Calculated properties

Within Meep, on r²SCAN+U with the gap of HSE06, Nd₄NiMn₃O₁₂ (P1̄) is found to have a polarization extinction ratio (PER) of the wire grid at 365 nm of 4.2 dB and a WGP transmission T (λ = 365 nm) of 84 %.
Within Meep, on r²SCAN, LaPtGe (I41md) is found to have a polarization extinction ratio (PER) of the wire grid at 365 nm of 25.3 dB and a WGP transmission T (λ = 365 nm) of 66 %.
Na₃WO₃F₃ (R3) was studied in Meep, on r²SCAN with the gap of HSE06, where its polarization extinction ratio (PER) of the wire grid at 365 nm equals 0.0 dB and its WGP transmission T (λ = 365 nm) equals 96 %.
Within Meep, on r²SCAN, BaMg₅Ga₃ (Cmcm) is found to have a polarization extinction ratio (PER) of the wire grid at 365 nm of 25.9 dB and a WGP transmission T (λ = 365 nm) of 71 %.